| compound | system | method | remark | result |
|---|---|---|---|---|
| Si dangling bond (backed by two Ge and one O) with added CH3 near the interface of HfO2/SiO2 on Si0.75Ge0.25(001) strained to Si | d = 0.4 Å from interface 4 into Si0.75Ge0.25, lower Si0.75Ge0.25(001)/SiO2 interface | r2SCAN meta-GGA | one site in one model; the site was built around H, so may be tight; a lower structure may be missing; not checked against measurements | binding energy (positive if bound) relative to a free CH3 radical (charge 0 before and after) 3.44 eV; binding energy (positive if bound) relative to a free CH3 radical (Fermi level at the VBM of Si0.75Ge0.25) 3.44 eV; binding energy (positive if bound) relative to a free CH3 radical (Fermi level at mid-gap of Si0.75Ge0.25) 3.44 eV; binding energy (positive if bound) relative to a free CH3 radical (Fermi level at the CBM of Si0.75Ge0.25) 3.35 eV |
| Si dangling bond (backed by three O) with added CH3 near the interface of SiO2 on Si(001) | in the amorphous SiO2, 3.1 Å away from interface 1 | HSE06 hybrid DFT | one site in one model; the site was built around H, so may be tight; a lower structure may be missing; not checked against measurements | binding energy (positive if bound) relative to a free CH3 radical (charge 0 before and after) 4.21 eV; binding energy (positive if bound) relative to a free CH3 radical (Fermi level at the VBM of Si) 3.96 eV; binding energy (positive if bound) relative to a free CH3 radical (Fermi level at mid-gap of Si) 4.21 eV; binding energy (positive if bound) relative to a free CH3 radical (Fermi level at the CBM of Si) 4.21 eV |